Computed values

crystal, system, functional, remark, result
a free-standing (01-11) film of 6 cation layers cut from hexagonal (P-3m1) La2O3, "indexed on a 3.9 × 3.9 × 6.1 Å cell, at +2% biaxial strain, bare", r2SCAN+rVV10, not checked against measurements; the k-mesh can miss a band edge, "mean electron affinity χ of the two faces, referenced to the bulk conduction band minimum 0.92 eV"
freestanding rutile-type TiO2 (P42/mnm) nanosheet with (001) faces and a thickness of 10 cation layers, "2×2 supercell, 8 HF adsorbed on each surface per 84 Å² cell", r2SCAN+rVV10, not checked against measurements; sensitive to the arrangement of H; the k-mesh can miss a band edge, "electron affinity E_ea of the termination with the higher vacuum energy, using the bulk conduction band edge 5.46 eV; electron affinity χ of the lower-E_vac face, referenced to the bulk conduction band minimum 5.44 eV"
freestanding rutile-type SnO2 (P42/mnm) nanosheet with (101) faces and a thickness of 2 cation layers, pristine surface, HSE06 on r2SCAN+rVV10 geometries, not checked against measurements; the k-mesh can miss a band edge, "mean electron affinity χ of the two faces, referenced to the bulk conduction band minimum 5.91 eV"
Pca2_1 HfO2 (010) slab in vacuum (2 cation layers), "polar c axis, 2 O replaced with F (2 F per O) on each face of a 26 Å² surface cell", r2SCAN+rVV10, not checked against measurements; it may have no barrier to the lower form; only metastable; the k-mesh can miss a band edge, "mean electron affinity χ of the two faces, referenced to the bulk conduction band minimum 5.02 eV"
free-standing (010) slab of nonpolar orthorhombic (Pbcn) Hf0.5Zr0.5O2 with 6 cation layers, "indexed with a = 4.9 Å, b = 5.7 Å, c = 5.2 Å, alternating Hf/Zr layers, coverage of 1 H2O per 26 Å² surface cell on each side", r2SCAN+rVV10, not checked against measurements; it may have no barrier to the lower form; sensitive to the arrangement of H; only metastable; the k-mesh can miss a band edge, "electron affinity E_ea of the termination with the higher vacuum energy, using the bulk conduction band edge 2.35 eV; electron affinity χ of the lower-E_vac face, referenced to the bulk conduction band minimum 1.81 eV"
Pca2_1 ZrO2 (101) slab in vacuum (8 cation layers), "polar axis c, 1 × (3 O replaced with 2 N) at each surface per 37 Å² cell, surfaces named by the polarization of the cut", one-shot HSE06 on r2SCAN+rVV10 orbitals and geometries, "not checked against measurements; the film left that phase as it relaxed, and what it became depends on the search; the k-mesh can miss a band edge", electron affinity (positive polarization face) 1.09 eV; electron affinity (EA) on the face with negative polarisation charge 1.08 eV; calculated band gap (counting any surface states) 4.84 eV
"substrate-free cubic CeO2 film (Fm-3m fluorite phase, (110) orientation, 8 cation layers)", "under +2% biaxial strain, clean surfaces", one-shot HSE06 on r2SCAN+rVV10 orbitals and geometries, not checked against measurements; one-shot gaps come out too wide in this compound; the k-mesh can miss a band edge, "mean electron affinity χ of the two faces, referenced to the bulk conduction band minimum 1.70 eV"
a free-standing (110) film of 6 cation layers cut from rutile (P42/mnm) TiO2, "2×1 cell, bare, doped with 1 Y for Ti and 1 interstitial H per 38 Å² cell, dopants in the outermost cation layer", one-shot HSE06 on r2SCAN+rVV10 orbitals and geometries, not checked against measurements; one-shot gaps come out too wide in this compound; the k-mesh can miss a band edge, electron affinity E_ea of the film face nearer the dopant atoms 3.13 eV; far-side electron affinity 4.38 eV; calculated band gap (counting any surface states) 3.94 eV